Computed values

crystal	space group	system	method	result
Gd2 O7 Rb8	P2_1/c, #14	-	r2SCAN meta-GGA	mean atomic volume 25.2 Å^3/atom
Ir4 Mn3	I4/mmm, #139	pair: Ir Mn	PET-OMATPES, in a cluster expansion on structures that the potential relaxed and DFT didn't	ordering energy ΔE_ord (CE trained on ML potential energies) 58 meV per atom